Task: estimate the RPBE//rev-vdW-DF2 result for SiF3CH3_ad → SiF2CH3_ad + F_ad on TiSi2(021) (C49 phase, Si termination, axes b > c > a) (remark: not checked against measurements).
Answer: reaction energy at infinite separation of the adsorbed species 0.14 eV

Task: estimate the r2SCAN+rVV10//rev-vdW-DF2 result for the reaction C2H2* → 2 CH* on Ir(111) precovered with 23.3 B per nm² (1.03 nm² cell) (remark: not checked against measurements; the surface itself rearranges; the layer rearranges into a higher form than its reference, and a lower one may exist; the layer rearranges into a lower form than its reference; the search may have missed a lower arrangement of the layer).
Answer: reaction energy at infinite separation of the adsorbed species -1.04 eV

Task: estimate the r2SCAN + Boltzmann transport with electron-phonon scattering result for AlB2-type VB2 in P6/mmm (remark: this method missed its lab check).
Answer: phonon-limited electrical resistivity along a at 295 K 9.00 μΩ cm, phonon-limited electrical resistivity along c at 295 K 6.29 μΩ cm, electron-phonon resistivity ρ_e-ph at 295 K (inverse of the orientationally averaged conductivity) 7.87 μΩ cm and EMFP at 295 K (ρλ product / phonon-limited resistivity) 9.17 nm

Q: What does B2GP-PLYP-D3(BJ)//ωB97X-D3(BJ) give for dissociative electron attachment to gas-phase In(O)H yielding H⁻ and InO (remark: not checked against measurements)?
A: The thermochemical threshold E_th(0 K) is 2.00 eV.

Task: estimate the PBE0-D3(BJ)//ωB97X-D3(BJ) result for the gas-phase dissociative electron attachment e⁻ + Si(NHMe) → Si + NHMe⁻ (remark: not checked against measurements).
Answer: thermochemical threshold E_th(0 K) 3.83 eV

Q: What does a mean-field microkinetic model on rev-vdW-DF2 (worse than guessing on published processes) give for thermal Rh ALD on a Rh(111) substrate (precursor: Rh(EtCp)(CO)2, first co-reactant: O2, second co-reactant: NH3) (doses: 10 Pa for 2 s then 100 Pa for 10 s then 100 Pa for 10 s, with 5 s purges) (remark: this model missed its lab check; the model has no sink for the precursor's carbon, so any that stays limits growth; by-products leave only because the model's crowding weakens their binding; self-limited growth)?
A: The net areal density of Rh atoms added per cycle at 200 °C is 3.2 atoms/nm², the net areal density of Rh atoms added per cycle at 300 °C is 4.4 atoms/nm² and the net areal density of Rh atoms added per cycle at 400 °C is 5.1 atoms/nm².

Task: estimate the r2SCAN+rVV10 result for one NH3 molecule in amorphous SiCN:H with a hydrogen content of 39 at.% (simulation cell Si36N22C28H54) (TS at the bottleneck of a single cell, center 1.84 Å from the nearest atom of the guest-free glass, closest contact d(H···H) = 1.97 Å) (remark: the glass is a bond-switching model).
Answer: QTAIM charge of the molecule 0.01 e, max. bond length (molecule) 1.020 Å, maximum atomic displacement of the glass 1.13 Å and strain energy of the glass network 0.21 eV

Q: What does PBEsol on r2SCAN+rVV10 geometries give for Y substituting for Hf paired with an O vacancy at the 180° domain wall on (100) in polar orthorhombic (Pca2₁) Hf0.5Zr0.5O2 (with the tetragonal pattern reversed and the polar layers in register, cations ordered in planes that alternate along c, charge +1, defect at (0, 0, 0) and (-0.25, -0.25, 0.25) of the non-polar parent's cell, 3-fold O site, one defect per 51 Å² of wall, wall moving with oxygen crossing the cation plane) (remark: not checked against measurements)?
A: The domain-wall motion barrier without the defect, for the same wall area is 0.116 eV.

Q: What does r²SCAN give for an H atom (neighbours Zn at 1.83 Å (which has 4 O); nearest O at 2.27 and 2.40 Å) with the most spin in its sphere at interstitial H (charge 0; as H on metal; nearest metals Zn at 1.8 Å, Zn at 2.3 Å, Ga at 2.5 Å, Ga at 2.9 Å and Ga at 3.1 Å) in amorphous Ga-Zn-O with Ga:Zn = 5:1 (remark: a learned potential made the glass; this form is never the stable one in HSE06)?
A: The local s spin magnetization inside the PAW sphere is 0.303 electrons.

Task: estimate the PBEsol result for non-crystalline Ru65C35 (quenched from the melt) (remark: some light atoms bonded to each other; not fully relaxed; a learned potential made the glass).
Answer: DOS(E_F) 0.76 states/(eV atom)

Q: What does r2SCAN+rVV10 give for Ca-substituted perovskite SrTiO3 (4 Ca on Sr sites per 8 formula units) (one quasi-random cell, (001) film at +3% biaxial strain, space group Pm) (remark: not checked against measurements; for one orientation of the dopants)?
A: The average biaxial stress (+ tensile, − compressive) is 5.1 GPa.

Task: estimate the r²SCAN result for a Ga atom (with a share of the trapped electrons; neighbours O at 1.88, 1.89 and 1.90 Å; nearest metal Ga at 2.42 Å; 3.06 Å from the defect) at an O vacancy holding one H (charge -1; as H on metal; the missing O was bonded to 3 Ga; nearest metals Ga at 1.8 Å, Ga at 2.4 Å, Ga at 2.5 Å, Ga at 2.6 Å and Zn at 3.0 Å) in amorphous Ga-Zn oxide (Ga:Zn = 2:1) (remark: such values missed their lab check; a learned potential made the glass; metals trap two of the electrons, and in HSE06 such forms are almost never as stable as charge +1).
Answer: ⁷¹Ga quadrupolar coupling constant C_Q -11.5 MHz and EFG asymmetry parameter η 0.52

Task: estimate the ωB97M-V//ωB97X-D3(BJ) result for the gas-phase protolysis WH2Cp2 + N2H4 → WH(NH2NH)Cp2 + H2 (remark: this method missed its lab check on activation energies).
Answer: enthalpic barrier at 298 K from infinitely separated reactants along the singlet reaction path 251.4 kJ mol⁻¹

Q: What does HSE06 give for Mn at the Ga position in β-Ga2O3 (lowest-energy structure taken separately for each charge) (remark: not checked against measurements)?
A: The relaxation volume ΔV_rel of the 0 charge state is 1.2 Å³.

Task: estimate the r2SCAN+rVV10 result for the reaction Si-H + HBr → Si-Br + H2 of one molecule with one Si-H bond in hydrogenated amorphous silicon nitride (SiN:H) with 20% H (modelled as Si44N62H26) (at one 1.48 Å bond picked as typical, with the attacked Si bonded to 2 H and 2 N, and the leaving H to 1 Si) (remark: the glass is a bond-switching model; other bonds change too).
Answer: ZPE correction to the TS energy (relative to the gas-phase molecule and the empty glass) 0.03 eV

Q: What does rev-vdW-DF2 give for the COOH adsorbate on Mo(111)?
A: The shortest O–Mo bond length between adsorbate and surface is 2.14 Å, the shortest C–Mo bond length between adsorbate and surface is 2.12 Å, the max. O-C bond length (adsorbate) is 1.42 Å and the r(O–H) within the adsorbate is 0.98 Å.

Q: What does ωB97M-V//ωB97X-D3(BJ) give for gaseous Al(CF3)Cl2 (name: dichloro(trifluoromethyl)aluminium)?
A: The chlorine 3p content of the orbital vacated by vertical electron removal is 33 %, the fluorine 2p content of the orbital vacated by vertical electron removal is 32 %, the carbon 2p content of the orbital vacated by vertical electron removal is 17 %, the carbon 2s content of the orbital vacated by vertical electron removal is 8 %, the fraction of the orbital vacated by vertical ionization not spanned by the occupied free-atom shells is 4 % and the √⟨r²⟩ of the orbital emptied upon vertical ionization is 2.1 Å.

Task: estimate the r²SCAN result for an O atom (bonded to 1 In and 2 Zn; 3.08 Å from the defect) at an O vacancy holding one H (charge -1; as H on metal; the missing O was bonded to 1 In, 2 Ga and 1 Zn; nearest metals Ga at 1.8 Å, In at 2.5 Å, Ga at 2.5 Å, Zn at 2.7 Å and Zn at 2.9 Å) in InGaZnO4 in a low-density amorphous state at 5.53 g/cm³ (remark: such values missed their lab check; a learned potential made the glass; it may ionize in a larger cell; metals trap two of the electrons, and in HSE06 such forms are almost never as stable as charge +1; includes a lasting rearrangement of the glass).
Answer: C_Q(¹⁷O) 5.53 MHz and EFG asymmetry parameter η 0.18

Q: What does HSE06 give for Cl-for-O substitution in a monoclinic HfO2(001) stack with Ti3AlC(001) electrodes on both sides (3-fold Hf-coordinated site in m-HfO2, 8.8 Å from the electrode's outermost plane at interface 1, 7.5×10¹³ cm⁻²) (remark: one site in one model; run without spin)?
A: The defect charge state q at the Fermi level of the electrode is 1 e, the number of electrons donated to the metal gate by the defect, Bader partitioning is 0.14, the Cl–Hf bond length, the shortest bond of the Cl atom is 2.42 Å and the Bader charge on Cl is -0.70 e.

Q: What does PBE0-D3(BJ) give for the gas-phase reaction IrI3 + NH3 → IrI2(NH2) + HI (remark: not checked against measurements; the saddle lies below the separated products; a ground state's spin is unsure; the products need a change of spin; the barrier from the reactants' complex may be much higher)?
A: The apparent enthalpy barrier of the single step at 298 K, relative to infinitely separated reactants is 49.0 kJ mol⁻¹ and the ΔS^‡ of the elementary step at 298 K and 1 bar, vs. separated reactants is -147 J/(mol K).

Task: estimate the r²SCAN result for a Ga atom (neighbours O at 1.85, 1.87, 1.89, 2.05 and 2.06 Å; nearest metal Zn at 2.90 Å) in a-InGaZnO (In:Ga:Zn = 3:1:1) (defect-free, melt-quenched sample 3) (remark: not checked against measurements; a learned potential made the glass).
Answer: initial-state Ga 1s core-level binding energy shift relative to the Ga average in the defect-free film 0.07 eV

Task: estimate the PBEsol result for the band of the bend of SiH bonded to two Cl and Ge (the higher in wavenumber of 2 such; one mode per cell) at the reacting site after the step SiH2Cl2(g) → SiHCl2* + H* (at the two atoms of one dimer (bare Ge and bare Ge)) on pristine Si(001)(2×1) (simulation cell of 2.4 nm²) (remark: not checked against measurements; the product may have lower forms; rough, from few k-points).
Answer: infrared intensity per cell, sum of the two in-plane polarizations 47 km/mol

Q: What does PBE0-D3(BJ)/SMD//B3LYP-D4 give for the aqueous cleavage of the P-O bond of PO(OH)2-OPO(OH)2 (a cluster model of phosphosilicate glass) by OH⁻ (3 further explicit waters, etchant at 1 mol/L, an alternative to the lowest path found, direct path with no adduct) (remark: this method missed its lab check)?
A: The Gibbs free energy barrier at 25 °C (largest rise from the reactants or any preceding minimum) is 122.1 kJ mol⁻¹.

Q: What does transition-state theory with Eckart tunneling on ωB97M-V//ωB97X-D3(BJ) give for Pt(CH3)2(CO)2 + SiH4 → PtH(SiH3)(CH3)2(CO)2 (gas phase, oxidative addition) (remark: this method missed its lab check on rates; may be far slower at low pressure)?
A: The log10 per-collision reaction probability (HPL, 100 °C) is -16.5, the log10 per-collision reaction probability (HPL, 200 °C) is -13.9, the log10 per-collision reaction probability (HPL, 300 °C) is -12.2 and the log10 per-collision reaction probability (HPL, 400 °C) is -11.0.